DFT results

ZrNb2MoN4 [#156], neutral vacancy on the nitrogen sublattice (next to 3 Mo and 3 Nb), 32-atom supercell, referenced to the pure elements by MS1 (remark: doubtful: it includes the strain energy of another functional's geometry) => defect formation energy 1.05 eV
SnGeIn4Se8 [#160], neutral vacancy on the selenium sublattice (next to 3 In and 1 Sn), 28-atom supercell, referenced to the pure elements by HSE (remark: doubtful: it includes the strain energy of another functional's geometry) => defect formation energy 0.46 eV
MoVPt2Se8 [#3], neutral vacancy on the selenium sublattice (site 2 of 4), 24-atom supercell, referenced to the pure elements by PET-OMat-S (machine-learned potential) (remark: doubtful: it includes the strain energy of another functional's geometry) => defect formation energy 0.81 eV
LaRuGe [#129], neutral vacancy on the ruthenium sublattice, 24-atom supercell, referenced to the pure elements by LDA (remark: doubtful: it includes the strain energy of another functional's geometry) => defect formation energy 1.54 eV
CdZn3Se2Te2 [#25], neutral vacancy on the cadmium sublattice, 32-atom supercell, referenced to the pure elements by optPBE-vdW (remark: doubtful: it includes the strain energy of another functional's geometry) => defect formation energy 1.76 eV
Zr3NbC2N2 [#187], neutral vacancy on the zirconium sublattice (next to 3 C and 3 N), 32-atom supercell, referenced to the pure elements by HSE (remark: doubtful: it includes the strain energy of another functional's geometry) => defect formation energy 6.00 eV
Rb2OsF2Cl4 [#12], neutral vacancy on the fluorine sublattice, 36-atom supercell, referenced to the pure elements by HSE (remark: doubtful: it includes the strain energy of another functional's geometry) => defect formation energy 4.50 eV
Cu2GaAl3 [#115], neutral vacancy on the aluminum sublattice (site 3 of 3), 48-atom supercell, referenced to the pure elements by r²SCAN (remark: doubtful) => defect formation energy 2.12 eV
Ga3Al5Sb8 [#160], neutral antimony self-interstitial, 48-atom supercell, referenced to the pure elements by GAM (remark: doubtful: it includes the strain energy of another functional's geometry) => defect formation energy 3.70 eV
YNi6Ge6 [#162], neutral vacancy on the nickel sublattice, 39-atom supercell, referenced to the pure elements by r²SCAN => defect formation energy 0.91 eV
RbBeCl3 [C2/m], neutral Cl interstitial, 30-atom cell, from the pure elements by r²SCAN => defect formation energy 1.27 eV
MgZnSe2 [#8], neutral vacancy on the zinc sublattice (site 1 of 3), 24-atom supercell, referenced to the pure elements by r²SCAN => defect formation energy 3.94 eV
TaNbAsP [P1], neutral As-on-P antisite (site 1 of 2), 24-atom cell, from the pure elements by GGA-PBEsol => defect formation energy 0.81 eV
HfPt3S2Se6 [Cm], neutral Se-on-S antisite (next to 1 Hf and 2 Pt), 24-atom cell, from the pure elements by HSE06+D3(BJ) (remark: doubtful: it includes the strain energy of another functional's geometry) => defect formation energy 0.17 eV
BaPt2InSn [#2], neutral carbon at an interstitial site, 30-atom supercell, referenced to the pure elements by HSE (remark: doubtful: it includes the strain energy of another functional's geometry) => defect formation energy 2.36 eV
PbSnSe2, neutral lead antisite on the selenium site (next to 3 Pb) in a sheet, 36-atom supercell, referenced to the pure elements by SevenNet-0 (machine-learned potential) (remark: doubtful: it includes the strain energy of another functional's geometry) => defect formation energy 2.22 eV